Crystal & Space group & System & Method & Volume per atom [Å³/atom] \\
\hline
trigonal magnesium zinc oxide (MgZnO$_2$) & P3m1 & biaxial ε$_∥$ = -0.75%, (0001) plane & rigid-ion Morse (force field) & 11.8 \\
monoclinic GeSiN$_2$O & Cm & biaxial ε$_∥$ = -1%, (001) plane & PET-OMat-S (machine-learned potential) & 13.0 \\